DFT results

We ran HSEsol on Ag16Be8Si8Te31Se in P1 and found that its magnetic moment per atom is 0.0 μB/atom.